Calculated properties

[DFT (r2SCAN)] Sr2TeSeV4O16 (C2/m, no. 12), uniaxially strained by +0.5% along [100]: computed smallest direct gap = 1.750 eV